Si–Si cleavage through NH$_3$-assisted water attack on SiH(OH)$_2$-SiH$_3$ (a molecular model of silicon) in aqueous solution, 3 additional explicit water molecules, 1 M etchant, associative mechanism
functional: DLPNO-CCSD(T)/CBS//B3LYP-D4 plus ωB97M-V/SMD solvation
remark: this method missed its lab check
Gibbs free energy of association of the separated reactants into the reactant complex at 25 °C: 19.0 kJ/mol
ΔG of the first intermediate (adduct) vs. separated reactants at 25 °C: 60.3 kJ/mol
free energy of intermediate 2 (an adduct) with respect to the isolated reactants at 25 °C: 51.6 kJ/mol
free energy of the third TS referenced to infinitely separated reactants (Si–Si breaks) at 25 °C: 59.0 kJ/mol
ΔG(isolated reactants → IM3) at 25 °C (bond broken and new group on the center in IM3): 24.8 kJ/mol
ΔG‡ of TS4 (H transfer) measured from the separated reactants at 25 °C: 29.9 kJ/mol

aqueous-phase Si–C bond cleavage by H2O in a Si(OH)$_3$-CH$_3$ cluster model of low-k organosilicate glass, direct mechanism in pure water, no adduct, 4 extra explicit H2O
functional: LC-ωPBE-D3(BJ)/SMD//B3LYP-D4
remark: this method missed its lab check
Gibbs free energy of association of the separated reactants into the reactant complex at 25 °C: 17.1 kJ/mol
transition-state Gibbs free energy relative to separated reactants, Si-O formation, Si-C cleavage and 2 H transfers at 25 °C: 212.0 kJ/mol
product-complex free energy at 25 °C, referenced to the free reactants: -64.6 kJ/mol

breaking of the Si–N bond of SiF$_2$-NH by a water molecule with the aid of H$_3$PO$_4$ in aqueous medium (silicon nitride modeled as the ring cluster SiF$_2$NH(SiH$_2$NH)$_2$), 3 additional explicit water molecules, 1 M etchant, associative mechanism
functional: r2SCAN-D4/SMD//B3LYP-D4
remark: this method missed its lab check
Gibbs free energy of association of the separated reactants into the reactant complex at 25 °C: 24.9 kJ/mol
ΔG of the first intermediate (adduct) vs. separated reactants at 25 °C: 25.3 kJ/mol
relative Gibbs energy of TS2 (hydrogen transfer, 25 °C, separated reactants as zero): 25.8 kJ/mol
free energy of intermediate 2 (an adduct) with respect to the isolated reactants at 25 °C: 7.3 kJ/mol
Gibbs free energy of TS3 (Si-O bond formation) relative to the separated reactants at 25 °C: 36.1 kJ/mol
Gibbs free energy of the third intermediate (adduct) relative to the separated reactants at 25 °C: 3.1 kJ/mol

the aqueous cleavage of the Si-Si bond of Si(SiH3)3-SiH3 (a cluster model of silicon) by F⁻ with NH4⁺, 3 further explicit waters, etchant at 1 mol/L, its parts already together, direct path with no adduct
functional: ωB97M-V/SMD//B3LYP-D4
remark: this method missed its lab check
Gibbs free energy of association of the separated reactants into the reactant complex at 25 °C: 31.4 kJ/mol
ΔG(INT) relative to isolated reactants (bond cleaved, new group on central atom, T = 25 °C): 114.7 kJ/mol
relative Gibbs energy of TS2 (hydrogen transfer, 25 °C, separated reactants as zero): 131.2 kJ/mol
product-complex free energy at 25 °C, referenced to the free reactants: 4.8 kJ/mol